Simulation summary

[OFR2] Y-Pd-In-Sn compound Y6Pd3In23Sn [P2/m]: electronic density of states near the Fermi level (within about 0.4 eV) = 0.383 states/eV per atom
[HISS] Ca-Ag-Zn compound Ca2Ag5Zn5 [Pmmm], neutral vacant calcium site (next to 6 Ag and 12 Zn), 24-site supercell: electronic density of states near the Fermi level (within about 0.4 eV) = 0.354 states/eV per atom
[BLYP] manganese aluminum [P4/mmm], lead-for-aluminum substitution, 1 out of 16: electronic density of states near the Fermi level (within about 0.4 eV) = 0.599 states/eV per atom, degree of spin polarisation around EF = -39.82 %, net spin magnetisation per cell = 35.7 μB, largest local magnetic moment (spin contribution) = 2.251 μB
[HSE03] zinc gallium oxide (ZnGa5O8) [I-4m2], neutral vacant oxygen site (next to 3 Ga and 1 Zn), 28-site supercell: electronic density of states near the Fermi level (within about 0.4 eV) = 0.089 states/eV per atom
[vdW-DF3-opt1] rhodium aluminum antimonide (Rh8Al7Sb) [Fd-3m], widely separated impurity pair: electronic density of states near the Fermi level (within about 0.4 eV) = 0.546 states/eV per atom
[r²SCAN] Hf-Fe-Rh-In compound HfFeRhIn [F-43m], silicon-for-indium substitution, 1 out of 8: electronic density of states near the Fermi level (within about 0.4 eV) = 0.524 states/eV per atom
[mBEEF] Y3PdZn3Ge2 [P31m]: electronic density of states near the Fermi level (within about 0.4 eV) = 0.363 states/eV per atom
[r2SCAN+SOC] Ba4BiSe2 [I41/amd], P substituting for Se, 1 in 8: electronic density of states near the Fermi level (within about 0.4 eV) = 0.608 states/eV per atom
[r²SCAN] ruthenium aluminum phosphide (Ru6Al5P) [Immm], neutral vacant ruthenium site (next to 7 Al, 1 P and 6 Ru), 24-site supercell: electronic density of states near the Fermi level (within about 0.4 eV) = 0.474 states/eV per atom
[HSE06] lanthanum scandium iridium antimonide (La2ScIr4Sb3) [C222], silver-for-iridium substitution (site 1 of 3), 1 out of 12: electronic density of states near the Fermi level (within about 0.4 eV) = 0.404 states/eV per atom
[PBEsol] Mn-Pd-Ga compound MnPd14Ga [P4/mmm], neutral interstitial nitrogen atom, 32-site supercell: electronic density of states near the Fermi level (within about 0.4 eV) = 1.082 states/eV per atom, degree of spin polarisation around EF = 1.59 %, net spin magnetisation per cell = 8.632 μB, largest local magnetic moment (spin contribution) = 3.885 μB
[r2SCAN+SOC] ordered In0.5Al0.5S [C2/m], nitrogen-for-sulfur substitution (2-fold site), 1 out of 16: electronic density of states near the Fermi level (within about 0.4 eV) = 0.089 states/eV per atom